tetragonal GaV$_2$ [I4/mmm] / r2SCAN meta-GGA / average volume per atom: 13.9 Å³/atom